Calculated properties

Q: What does rev-vdW-DF2 give for Ni(cyclo[CCHCHCHCH])(CH2CHCH2) adsorbed on Al/Ni-terminated NiAl(110) precovered with 3.2 I per nm² (A = 0.94 nm²) (remark: the layer rearranges into a higher form than its reference, and a lower one may exist)?
A: The net Bader charge on the adsorbate is -1.25 e, the work function change on adsorption is -0.27 eV and the highest harmonic wavenumber of the adsorbate is 3117 cm-1.

Q: What does LAK on r²SCAN geometries give for an O atom (bonded to 3 Ga at 1.85 to 1.88 Å) in non-crystalline Ga2O3 (defect-free, melt-quenched sample 2) (remark: such values missed their lab check; a learned potential made the glass)?
A: The quadrupole coupling C_Q of ¹⁷O is 5.19 MHz.

Task: estimate the CCSD(T)//ωB97X-D3(BJ) result for the gas-phase dissociative electron attachment e⁻ + iPr-fmd → CH3CHNCHNCH(CH3)2⁻ + CH3 (parent molecule: the neutral radical of the N,N'-diisopropylformamidinato ligand) (remark: not checked against measurements).
Answer: thermochemical threshold energy at 0 K 1.14 eV

Task: estimate the rev-vdW-DF2 result for the reaction CH2OH* → HCHO* + H* on Rh(111) (remark: not checked against measurements).
Answer: reaction energy (each species adsorbed separately) -0.22 eV

Task: estimate the rev-vdW-DF2 result for ligand dissociation Sc(N(CH3)2)* → Sc* + N(CH3)2* on the mixed Al/Sc-terminated (111) face of Al3Sc (remark: this method puts whole depositions too far uphill).
Answer: reaction energy (each species adsorbed separately) 0.91 eV

Task: estimate the r²SCAN-D4//ωB97X-D3(BJ) result for gaseous SiH3(StBu) (name: (tert-butanethiolato)silane) (remark: not checked against measurements; the ion is at best metastable).
Answer: adiabatic electron affinity -0.38 eV and anion vertical detachment energy 1.17 eV

Q: What does ωB97M-V/C-PCM//B3LYP-D4 give for the aqueous cleavage of the Si-H bond of Si-H on the dimer of a nine-atom cage cut from Si(100) and capped with H (a cluster model of silicon) by water (associative reaction in pure water with 3 more waters included explicitly) (remark: this method missed its lab check; the change with temperature is unreliable)?
A: The log10 of the Eyring rate per bond in s⁻¹ (80 °C, in pure water) is -10.7 and the log10 of the Eyring rate per bond in s⁻¹ (160 °C, in pure water) is -8.0.

Task: estimate the ωB97M-V//r²SCAN+rVV10 result for the etch step (*O)3SiF + HF(g) + H2O(g) → (*O)2SiF2 + *OH + H2O(g) (HF breaking the Si-O back bond, with H2O as the proton's relay) on amorphous SiO2 (4.1 OH/nm²) (site with one Si atom initially bonded to one F (1.58 Å) and three O (1.60, 1.61, 1.63 Å), 1.45 nm² surface cell) (remark: not checked against measurements; one patch of a glass that a learned potential made; one site of one small amorphous model; the reference surface relaxed to a lower form; the surface is metastable, as it has a lower form).
Answer: co-adsorption energy of both molecules before reaction (negative if bound) -1.19 eV, reaction energy (from the separated reactants to the separated products) -1.32 eV, reaction energy (from the separated reactants to the adsorbed products, before desorption) -1.98 eV and desorption energy of the gaseous product 0.66 eV

Q: What does ωB97M-V//PBE0-D3(BJ) give for the gas-phase reaction WCl5(thf) → WCl5 + THF (thf: tetrahydrofuran) (remark: this method missed its lab check; spin-orbit coupling is treated only roughly)?
A: The bond dissociation enthalpy at 298 K is 99.6 kJ/mol, the Gibbs energy of reaction at 298 K and 1 bar is 47 kJ/mol, the Gibbs energy of reaction at 500 K and 1 bar is 11 kJ/mol and the Gibbs energy of reaction at 700 K and 1 bar is -24 kJ/mol.

Task: estimate the PBEsol on HSE06 geometries result for the C_i-B_C complex in 4H-SiC (P63mc) (4H polytype, charge 0, spin 1/2, on the quasi-cubic site of C, about Cs symmetry, nucleus: Si with 4 C at 1.91 to 1.94 Å, 2.49 Å from the atom with the most spin) (remark: this charge is never the stable one).
Answer: net spin on the atom (in its Voronoi cell) 0.036 electrons

Task: estimate the PBEsol on r²SCAN geometries result for the model's only O atom bonded to two Hf in the amorphous HfO2 in a stack of metal-insulator-metal structure with Pt(111) electrodes and an amorphous HfO2 dielectric (remark: atoms' shifts narrowly missed their lab check; one small model of the interface; the stack has a lower, rebuilt form; the shift's zero is unsure by a few tenths of an eV).
Answer: initial-state O 1s binding-energy shift (relative to the mean line 3 to 5.5 Å from the metal in the amorphous HfO2) -0.19 eV

Task: estimate the r²SCAN+rVV10 result for a free-standing slab model of the anatase (I41/amd) TiO2 (112) surface containing 6 cation layers (NH3 coverage of 1 per 29 Å² on each side) (remark: not checked against measurements).
Answer: surface stress along the cell's 5.34 Å edge (positive if tensile) -1.86 N/m, surface stress perpendicular to the cell's 5.34 Å edge (positive if tensile) 0.60 N/m and magnitude of the shear surface stress along the cell's 5.34 Å edge 0.40 N/m

Task: estimate the DD-PBE0 on HSE06 geometries result for a vacancy of Si in Si2N2O (Cmc21) (charge -3, spin 1/2, about C1 symmetry).
Answer: net spin on all the N atoms 0.96 electrons, net spin on all the O atoms 0.01 electrons and net spin on all the Si atoms 0.03 electrons

Task: estimate the optB86b-vdW result for a stack of MoSe2, MoSe2 and WSe2 (bottom to top) in AbA CaC BcB stacking (registry given bottom first, anions in caps, strained to a shared lattice constant a) (remark: not checked against measurements).
Answer: calculated band gap 1.1 eV

Q: What does ωB97M-V/SMD//B3LYP-D4 give for the aqueous cleavage of the Si-F bond of Si(SiH3)3-F (a cluster model of silicon after a halogen's etch) by acid hydrolysis with H3O⁺ (no further explicit waters, etchant at 1 mol/L, direct path with no adduct) (remark: this method missed its lab check; with so few waters the separated reactants lie too high, so the etchant seems too reactive)?
A: The Gibbs energy barrier at 25 °C (largest rise from the reactants or any minimum reached first) is 182.3 kJ/mol, the log10 of the Eyring rate per bond in s⁻¹ (25 °C, 1 mol/L of etchant) is -19.1 and the log10 of the second-order Eyring rate constant per bond in L mol⁻¹ s⁻¹ (25 °C, dilute limit) is -19.1.

Q: What does B2GP-PLYP-D3(BJ)//ωB97X-D3(BJ) give for the gas-phase dissociative electron attachment e⁻ + WF2Cl2 → WFCl2⁻ + F (remark: not checked against measurements; a ground state's spin is unsure)?
A: The thermochemical threshold energy at 0 K is 3.61 eV.